First-principles data

## Nb_4 on O-terminated TiN(111), O filling every site of the next N layer, prior to any reaction with the substrate
PBEsol results
remark: the same calculation in r2SCAN+rVV10 missed its lab check; rests on an intact structure that is metastable against reacting with the surface; an idealized termination; the flat form isn't level
energy change on going from the flat-lying to the heaped or upright form: -1.14 eV